Computed values

Compound; Space group; Method; Remark; Excess enthalpy over a mechanical mixture of Pm-3m CoFe and Pm-3m MnFe [meV/atom]
trigonal Fe3Co2Mn; P-3m1; r2SCAN-L; doubtful: it includes the strain energy of another functional's geometry; 35.98